DFT results

Compound, Symmetry, Case, Functional, Remark, Result, experiment
"Al0.67Sc0.33N, layered hexagonal, buckling suppressed by constraint, Ga dopant on 8.33% of cation sites", -, "wz (0001) in-plane lattice, ε_∥ = +3%, 1 SQS, Al28Sc16Ga4N48", DFT-LDA, not checked against measurements, unit-cell dimension a 3.345 Å; c lattice parameter 4.328 Å, -
NiAl, Pm-3m, "(2 -1 1) surface, unreconstructed, vicinal to Al-ended (100), third lowest-energy edge termination in PBEsol at midway chemical potentials, whose least coordinated atom is Al with 4 neighbours, with 1 more Al atom per period than the crystal and its terraces would have", r2SCAN+rVV10 on rescaled PBEsol geometries, not checked against measurements, surface energy (chemical potentials midway between the pure elements' limits) 3.09 J m⁻², -
adlayer of Cp on Si-terminated PtSi(011) (axes b < a < c), -, supercell area of 1.58 nm², rev-vdW-DF2, not checked against measurements, "adlayer formation energy per adsorbate at 5.1/nm², with gaseous CH4 and H2 as reference states 5.19 eV", -
low-density a-InGaZnO4 (ρ = 5.53 g/cm³), -, "Ga atom (bonded to 5 O; to 4 O without the defect; 3.28 Å from the defect) at an O vacancy (charge +2; the missing O was bonded to 2 Ga and 1 Zn; nearest metals Ga at 1.8 Å, Zn at 2.0 Å, Ga at 2.1 Å, Ga at 3.3 Å and Ga at 3.7 Å)", LAK on r2SCAN geometries, such values missed their lab check; a learned potential made the glass, C_Q(⁷¹Ga) -16.9 MHz, -
reaction Ru(cymene)(tmm)* → Ru(cyclo[C(CH(CH3)2)CHCHC(CH2)CHCH])(tmm)* + H* on Ru(0001) precovered with 10.1 H per nm², -, "1.59 nm² cell, cymene: p-cymene, tmm: trimethylenemethane", harmonic transition-state theory on RPBE//rev-vdW-DF2, "the search may have missed a lower arrangement of the layer; any barrier to entering the layer is left out; may be too fast, as any rise to the separated fragments isn't counted", "log10 of the reactive sticking coefficient at 300 °C, neglecting site blocking by the layer -20.1", -
methylated amorphous SiO2 with 2.8 Si-CH3/nm² and 1.4 OH/nm² (model of SiOCH), -, "reaction [C10H22Si]H* + RuO4 → [C10H22Si]ORuO2(OH)* at a full inhibitor layer of (dimethylamino)dimethyl(octyl)silane (bound by SiMe2(nOct)(NMe2) + H* → SiC10H23* + C2H7N; 0.7 per nm²), surface cell area 1.45 nm²", r2SCAN+rVV10, not checked against measurements; one patch of a glass that a learned potential made; the slab may have a lower form, "apparent activation energy relative to the separated reactants 0.54 eV; ΔE‡ (from the adsorbed state) 0.98 eV; reaction energy to the adsorbed products, relative to the separated reactants -0.92 eV", -
the gas-phase reaction SiBr(CH3)3 → Si(CH3)3 + Br, -, -, r2SCAN+rVV10//PBE0-D3(BJ), not checked against measurements, molar enthalpy of reaction at 298 K 413.6 kJ mol⁻¹, -
pseudomorphic Hf on clean TiC(100), -, 2-monolayer film, r2SCAN+rVV10, -, "work function 4.27 eV; shortest distance between the first layer and substrate C atoms 2.28 Å; absolute value of the Hirshfeld-projected spin moment per atom, top layer 0.55 μ_B; surface-layer d-band centre with respect to the Fermi level 1.74 eV", -
H_i near the a-HfO2/a-InGa3Zn2O8 interface, -, "depth of 1.9 Å in amorphous InGa3Zn2O8 from interface 2, 1 O neighbor(s) in charge state +1, 1 In neighbor(s) in charge state -1", HSE06 hybrid DFT, one site in one model; one charge is only metastable; the glass itself may hold the carrier; includes a wider rearrangement of the stack; this method missed its lab check, "(+1/-1) charge transition level above the a-InGa3Zn2O8 VBM 3.77 eV; E_C − E_t (+1/-1, a-InGa3Zn2O8) -0.91 eV; (+1/-1) charge transition level above the a-HfO2 VBM 3.64 eV; E_C − E_t (+1/-1, a-HfO2) 1.91 eV", -
gas-phase dissociative ionization e⁻ + AlH2Me → AlH2⁺ + CH3 + 2 e⁻, -, -, r2SCAN-D4//ωB97X-D3(BJ), not checked against measurements, thermochemical threshold at 0 K 10.51 eV, -
NiCl2(10-14), -, "reaction Ni* + PMe3(g) → Ni(PMe3)* at a top Ni atom (originally bonded to 5 Cl), 1.44 nm² cell", RPBE//r2SCAN+rVV10, not checked against measurements, ΔE of ligand uptake -0.79 eV, -
reactant complex of the gas-phase ligand exchange Ru(C2H5)Cp(CO)2 + AlCl3 → RuCpCl(CO)2 + Al(C2H5)Cl2, -, total electron spin 0, ωB97X-D3(BJ), -, Al-C bond distance (bond that forms during the reaction) 4.81 Å; Al-C MBO (bond formed on reaction) 0.00, -
the gas-phase dissociation ZrOI2⁻ → ZrI2 + O⁻, -, -, ωB97M-V//ωB97X-D3(BJ), not checked against measurements, dissociation energy (T = 0 K) 8.40 eV, -
organosilicate glass (SiCOH) with one methyl group to each Si (modelled as Si22C22O33H66), -, "reaction Si-O + HCl → Si-Cl + H-O of one molecule with one Si-O bond, at one 1.64 Å bond picked for a low transition state, with the attacked Si bonded to O at 1.62, O at 1.64, O at 1.65 and C at 1.84 Å, and the leaving O to 2 Si at an angle of 127° to the bond", r2SCAN on r2SCAN+rVV10 geometries, "barely checked against measurements; the glass is a bond-switching model; probably about 0.2 eV too low, to judge by coupled cluster on molecules", ΔE‡ (relative to the separated gas molecule and glass) 1.04 eV; ΔE‡ relative to the molecule's lowest minimum beside the bond 1.32 eV, -
P21/c monoclinic phase of Hf0.5Zr0.5O2 with Sr dopants at 6.25% of cation sites and charge-neutralizing O vacancies at 3.12% of sites, -, "0 GPa, Hf15Zr15Sr2O62 quasirandom supercell, single configuration", HSE06 hybrid DFT, not checked against measurements, smallest pseudocubic lattice constant 5.148 Å; middle pseudocubic lattice parameter 5.228 Å; pseudocubic long-axis length 5.327 Å, -
C, Fd-3m, "O on C's site, in its lowest form at each charge", DD-r2SCAN, the spin is unsure, trap level E_t − E_v (−/0) 4.36 eV; pressure coefficient of the energy separation from the VBM up to the (0/-1) level 4 meV/GPa; pressure derivative of the (0/-1) level depth below the conduction-band minimum 2 meV/GPa, "C60 (Fm-3m): defect level below the conduction band = 0.3 eV (film, for O, acceptor-like recombination centre)"
product complex of the vapor-phase ligand redistribution HfF4 + SiH2Cl2 → HfHF3 + SiHCl2F, -, total electron spin 0, PW6B95-D3(BJ)//ωB97X-D3(BJ), not checked against measurements, relative enthalpy ΔH at 298 K (isolated reactants taken as zero) 45.0 kJ mol⁻¹, -
non-crystalline In–Ga–Zn oxide with [In]:[Ga]:[Zn] = 2:3:1, -, "O atom (bonded to 2 In and 1 Ga; to 3 In and 1 Zn without the defect; 2.13 Å from the defect) at an O vacancy (charge +2; the missing O was bonded to 2 In, 1 Ga and 1 Zn; nearest metals Ga at 1.7 Å, Zn at 2.1 Å, In at 2.4 Å, In at 2.5 Å and In at 3.5 Å)", LAK on r2SCAN geometries, such values missed their lab check; a learned potential made the glass; includes a lasting rearrangement of the glass, electric quadrupole coupling constant C_Q of the O-17 nucleus 2.63 MHz, -
"monoclinic HfO2(001) after amination, with bridge-bonded NH2 at 3.8 nm⁻² and bridge-bonded OH at 3.8 nm⁻²", -, "surface Hf atom (bonded to 6 O; 1.7 Å below the adsorbate-free surface's top heavy atom) beside reacted SiMe3Cl (split into C3H9Si (on N) and Cl (on Hf)), coverage 0.95 × 10¹⁴ cm⁻²", HSE06 ΔSCF on r2SCAN+rVV10 geometries, "its lab check passed, but had no case like this; the surface is metastable, as it has a lower form; its calibration, in a metal, may not carry over; other products may be lower; less sure for a transition metal in a compound", "Hf 4f7/2 BE (vs. E_vac of the adsorbate-free surface, one-point calibration to experiment) 20.84 eV", -
CdS, P63mc, "(11-20) prismatic stacking fault, fault vector 1/2[1-101], fault spacing 29 Å", HSE06 on r2SCAN geometries, not checked against measurements; a shift away from the gap comes only from the repetition, theoretical band gap reduction 0.044 eV; valence-band offset relative to the perfect crystal (positive when the edge is higher) 0.067 eV; CBM shift relative to the perfect crystal 0.023 eV, -
nitrogen impurity at the Σ5 (210)[001] symmetric tilt boundary in fcc rhodium, -, "interstitial, 1.24 solute atoms/nm²", PBEsol + Landauer transport, the same calculation in r2SCAN missed its lab check on pure metals' clean boundaries; may not be converged, change in specific resistance relative to the clean grain boundary 0.029 fΩ m²; RA product 0.347 fΩ m²; average reflection probability R 44.8 %; Landauer conductance per unit area 1.291 ×10¹⁵ S/m², -
substitutional Sn at a top-layer Si site of Co/Si-terminated CoSi2(110), -, -, rev-vdW-DF2, -, height h of Sn above the top atoms of the bare surface 0.63 Å; Sn offset from the lattice site 0.70 Å; shortest d(Sn–Co) 2.59 Å; shortest d(Sn–Si) 2.68 Å; QTAIM charge of Sn 0.36 e; maximal displacement magnitude among host atoms 0.13 Å, -
the gas-phase reaction [GaMeCl2]2 → 2 GaMeCl2, -, -, a collision-limit estimate on ωB97M-V//PBE0-D3(BJ), not checked against measurements, log10 of the upper-bound first-order rate constant (s⁻¹) in the high-pressure limit at 200 °C 8.0; log10 of the upper-bound first-order rate constant (s⁻¹) in the high-pressure limit at 300 °C 10.0; log10 of the upper-bound first-order rate constant (s⁻¹) in the high-pressure limit at 400 °C 11.3, -
wurtzite Al0.75Sc0.25N with La on 8.33% of the cation sites, -, "stress-free, one quasi-random Al32Sc12La4N48 cell", r2SCAN+rVV10, -, mean Bader charge on Al atoms 2.49 e; mean Bader charge on La atoms 1.79 e; mean Bader charge on Sc atoms 1.88 e; mean Bader charge on N atoms -2.28 e, -
AlN, P63mc, "ordered alloy formed by replacing 1 out of every 8 Al atoms with Ga, wurtzite, charge-neutral Al7GaN8 supercell, space group P3m1, (10-10)[-12-10] shear, other stress components relaxed", RPBE, -, true shear stress at a shear strain of 1.4% 1.67 GPa; true shear stress at a shear strain of 3.5% 4.13 GPa; true shear stress at a shear strain of 7% 8.02 GPa; true shear stress at a shear strain of 10.5% 11.5 GPa; true shear stress at a shear strain of 14% 14.4 GPa; true shear stress at a shear strain of 17.5% 16.5 GPa, -
[Cu(C6H5O7)(OH)(H2O)]²⁻ in aqueous solution, -, "distorted square pyramidal, doublet, ligand bound by 1 alcohol OH and 2 carboxyl O, protonated at coordinated alcohol O; ligand, in any protonation state: citrate", B3LYP-D4/C-PCM with no outer waters, -, min. Cu–O bond length (ligand carboxyl O) 1.980 Å; maximum bond length d(Cu–O) to the ligand's carboxyl oxygen 2.011 Å; bond length from Cu to the ligand's alcohol OH 2.283 Å; Cu–OH distance 1.896 Å; Cu–O(water) bond distance 2.085 Å, -
hybrid organosilica glass (SiCOH) with CH2 substituted for one in four bridging oxygens (simulation cell Si32C16O48H32), -, "reaction Si-O + H2O → Si-OH + H-O of one molecule with one Si-O bond, at one Si–O–Si linkage of 162°, 1.62 Å breaking bond selected for a low-energy final state, target Si bonded to 4 O, leaving O to 2 Si", rev-vdW-DF2 on r2SCAN+rVV10 geometries, "barely checked against measurements; the glass is a bond-switching model; probably about 0.2 eV too low, to judge by coupled cluster on molecules", ΔE‡ (relative to the separated gas molecule and glass) 0.82 eV; ΔE‡ relative to the molecule's lowest minimum beside the bond 1.12 eV, -
two-atom system of uncharged Ru and Tl in free space, -, "lowest electronic state found, classical scattering, repulsive part of the potential, vs. center-of-mass energy", scalar-relativistic MP2, "not checked against measurements; less sure, as one determinant describes the pair poorly; far from CCSD(T), as second order isn't enough", elastic momentum-transfer cross section Q_m at 100 eV 5.58 Å²; elastic momentum-transfer cross section Q_m at 300 eV 3.63 Å²; elastic momentum-transfer cross section Q_m at 1000 eV 2.10 Å², -
wurtzite GaN, -, "Si-on-N substitution (Si_N), net magnetization 1 μB (q = 0), 0 μB (q = -1)", HISS, this method missed its lab check, trap level E_t − E_v (−/0) 2.10 eV; trap depth E_c − E_t (−/0) 1.96 eV, "GaN (P63mc): defect level above the valence band = 0.19 eV (for Si, acceptor), defect level above the valence band = 0.19 eV (for Si, acceptor, N site)"
gas-phase dissociative electron attachment e⁻ + Ga(OiPr)2 → Ga(OiPr) + OiPr⁻, -, -, ωB97M-V//ωB97X-D3(BJ), not checked against measurements, thermochemical threshold at 0 K -0.22 eV, -
polar orthorhombic (Pca21) Hf0.5Zr0.5O2 with Sr on 6.25% of the cation sites and compensating vacancies on 3.12% of the O sites, -, "(111) film at +2% biaxial strain, one quasi-random Hf15Zr15Sr2O62 cell", r2SCAN+rVV10, not checked against measurements; linear only in small fields, "mean static k value at fixed strain 28.1; out-of-plane static dielectric constant at fixed strain 26.9; static dielectric tensor component ε_11 at fixed strain, with 1 along the long axis a 24.4; ε_22^S (static) 26.6; polar-axis (c) static dielectric constant, strain-clamped 33.3", -
two-atom system of uncharged V and Xe in free space, -, "lowest-energy state found, with respect to the isolated atoms", scalar-relativistic PBE0, not checked against measurements, interatomic potential at 2.2 Å 1.795 eV; interatomic potential at 2.4 Å 0.754 eV; interatomic potential at 2.6 Å 0.299 eV; interatomic potential at 2.8 Å 0.109 eV; interatomic potential at 3 Å 0.033 eV, -